Computed values

Formula	Symmetry	Case	Theory	Remark	Result
Si-I	-	(Hᵢ + Se_Si) complex, global-minimum configuration found for each charge state	DFT-HSE06	-	E(0/+1) - E_VBM 1.11 eV; pressure coefficient of the (+1/0) transition level relative to the valence band maximum -6 meV/GPa; d(EC − ET)/dp, +1/0 level -11 meV/GPa
beta-SiC	-	Ir_Si center, spin magnetic moments of 0 and 1 μB in charge states +1 and 0, respectively	DFT-HSE06	-	E(0/+1) - E_VBM 1.85 eV; E_CBM - E(0/+1) 0.38 eV
monoclinic HfO2	P21/c	Sn on Hf's site next to interstitial H, net spin 1 μB at charge 0 and 0 μB at charge -1, in a metastable form at charge -1	DD-r2SCAN	one charge is never the lowest (negative U)	E(−1/0) - E_VBM 4.60 eV; E_CBM - E(−1/0) 1.98 eV